SOGGA11 gives tetragonal As2 Ga4 In1 P3 (space group I-4m2) a calculated width of the largest electronic gap close to E<sub>F</sub> of 0.788 eV and a calculated HOMO-LUMO gap of 0.788 eV.